a-SiO2 (4.1 OH/nm²), MoO2Cl2 adsorbed on a full inhibitor layer of 2,2,6,6-tetramethyl-3,5-heptanedione (enol) (bound by Hthd + OH* → C11H19O2* + H2O; 1.4 per nm²), in-plane cell area 1.45 nm², pressure of the gas 10 Pa / transition-state theory on ωB97M-V//r2SCAN+rVV10 (remark: not checked against measurements; one patch of a glass that a learned potential made; the reference layer relaxed to a lower form; the slab has a lower form; with estimated vibrations) / base-10 logarithm of the equilibrium fractional coverage of the intact adsorbate at 400 °C, without reactions: -7.9
a-Si3N4 with 4.3 NH2/nm² and 4.3 NH/nm², dichlorobis(cyclopentadienyl)hafnium adsorbed on a full inhibitor layer of acetic acid (bound by AcOH + NH2* → C2H3O2* + NH3; 4.3 per nm²), in-plane cell area 1.16 nm², pressure of the gas 10 Pa / transition-state theory on r2SCAN+rVV10 (remark: not checked against measurements; one patch of a glass that a learned potential made; the slab has a lower form; with estimated vibrations) / base-10 logarithm of the equilibrium fractional coverage of the intact adsorbate at 250 °C, without reactions: -5.8
bare W(110), MoO2Cl2 adsorbed on a full inhibitor layer of (dimethylamino)trimethylsilane (bound by SiMe3(NMe2) → SiC5H14N* + ½ H2; 2.0 per nm²), 1.48 nm² cell, gas at 10 Pa / transition-state theory on rev-vdW-DF2//r2SCAN+rVV10 (remark: not checked against measurements; with estimated vibrations) / base-10 logarithm of the equilibrium fractional coverage of the intact adsorbate at 400 °C, without reactions: -3.8
a-HfO2 (6.7 OH/nm²), FC6H4NH2 adsorbed, in-plane cell area 1.19 nm², pressure of the gas 10 Pa / transition-state theory on ωB97M-V//r2SCAN+rVV10 (remark: not checked against measurements; one patch of a glass that a learned potential made) / base-10 logarithm of the equilibrium fractional coverage of the intact adsorbate at 250 °C, without reactions: -0.8
clean (0001) facet of Ru, dicarbonyl(cyclopentadienyl)(ethyl)ruthenium adsorbed on a full inhibitor layer of acetylacetone (enol) (bound by Hacac → C5H7O2* + ½ H2; 2.5 per nm²), in-plane cell area 1.57 nm², pressure of the gas 10 Pa / transition-state theory on rev-vdW-DF2//r2SCAN+rVV10 (remark: not checked against measurements; with estimated vibrations) / base-10 logarithm of the equilibrium fractional coverage of the intact adsorbate at 250 °C, without reactions: -8.2
a-Al2O3 (7.2 OH/nm²), isopropoxodimethylaluminium adsorbed on a full inhibitor layer of bis(dimethylamino)dimethylsilane (bound by SiMe2(NMe2)2 + H* → SiC4H12N* + C2H7N; 1.8 per nm²), in-plane cell area 1.11 nm², pressure of the gas 10 Pa / transition-state theory on rev-vdW-DF2//r2SCAN+rVV10 (remark: not checked against measurements; one patch of a glass that a learned potential made; the slab has a lower form; with estimated vibrations) / base-10 logarithm of the equilibrium fractional coverage of the intact adsorbate at 250 °C, without reactions: -1.1